Simulation summary

LDA predicts that Cd4Te3Se (No. 215) has a frequency of the lowest Γ-point optical mode (negative values denote imaginary frequencies) of 34.97 cm-1.
GGA-PBEsol predicts that Cd2SeTe (No. 156) (+1.6% biaxial strain in the (0001) plane, other dimensions held) has a frequency of the lowest Γ-point optical mode (negative values denote imaginary frequencies) of 31.47 cm-1.
GGA-PBEsol predicts that hafnium germanate (No. 113) has a frequency of the lowest Γ-point optical mode (negative values denote imaginary frequencies) of 89.58 cm-1.
PBE+D3(BJ) predicts that In3GaSe3S (No. 156) (at 8 GPa) has a frequency of the lowest Γ-point optical mode (negative values denote imaginary frequencies) of 33.39 cm-1.
GGA-PBE predicts that zincite (zinc oxide) (at 10 GPa) has a frequency of the lowest Γ-point optical mode (negative values denote imaginary frequencies) of 85.19 cm-1.
GGA-PBE predicts that cubic perovskite lead metastannate has a frequency of the lowest Γ-point optical mode (negative values denote imaginary frequencies) of -117.6 cm-1.
GGA-PBE predicts that cupric oxide (No. 131) (+2% uniaxial strain along [110]) has a frequency of the lowest Γ-point optical mode (negative values denote imaginary frequencies) of 171.7 cm-1.
PET-OMAD-S (machine-learned potential) predicts that the Ti-W-Ru compound TiW4Ru5 (No. 123) has a frequency of the lowest Γ-point optical mode (negative values denote imaginary frequencies) of 48.87 cm-1.
GGA-PBEsol gives AlBN2 (R3m) (-2% biaxial strain in the (0001) plane) a frequency of the lowest Γ-point optical mode (negative values denote imaginary frequencies) of 298.9 cm-1.
LDA predicts that SiGe (No. 11) has a frequency of the lowest Γ-point optical mode (negative values denote imaginary frequencies) of 84.85 cm-1.
LDA predicts that Al3Sb2As (No. 156) has a frequency of the lowest Γ-point optical mode (negative values denote imaginary frequencies) of 48.22 cm-1.
PET-OMAD-S (machine-learned potential) gives HfGe4SiN8 (R3m) a frequency of the lowest Γ-point optical mode (negative values denote imaginary frequencies) of 148.0 cm-1.
PET-MAD-S 1.6 (machine-learned potential) gives CuHV2O6 (No. 146) a frequency of the lowest Γ-point optical mode (negative values denote imaginary frequencies) of -1484 cm-1.
MACE-MPA-0 (machine-learned potential) predicts that CoNiRh4S8 (F-43m) has a frequency of the lowest Γ-point optical mode (negative values denote imaginary frequencies) of 84.27 cm-1.
PET-OMat-S (machine-learned potential) gives the vanadium tungsten chromium nitride VWCr2N2 (No. 99) a frequency of the lowest Γ-point optical mode (negative values denote imaginary frequencies) of 128.8 cm-1.
MACE-MPA-0 (machine-learned potential) predicts that zinc blende copper(I) chloride (-2% uniaxial strain along [001]) has a frequency of the lowest Γ-point optical mode (negative values denote imaginary frequencies) of 141.5 cm-1.